Simulation summary

| Crystal | Symmetry | System | Theory | Distance between the Ge-Sn neighbours that the load stretches most (at 0% shear strain) [Å] | Distance between the Ge-Sn neighbours that the load stretches most (at 1.4% shear strain) [Å] | Distance between the Ge-Sn neighbours that the load stretches most (at 3.5% shear strain) [Å] | Distance between the Ge-Sn neighbours that the load stretches most (at 7% shear strain) [Å] | Distance between the Ge-Sn neighbours that the load stretches most (at 10.5% shear strain) [Å] | Distance between the Ge-Sn neighbours that the load stretches most (at 14% shear strain) [Å] |
|---|---|---|---|---|---|---|---|---|---|
| Ge | Fd-3m, cubic | ordered alloy with Sn substituting for 1 of 2 Ge atoms, neutral GeSn supercell, space group F-43m, (111)[11-2] shear, all other stress components relaxed | DFT-r2SCAN | 2.656 | 2.659 | 2.664 | 2.672 | 2.680 | 2.688 |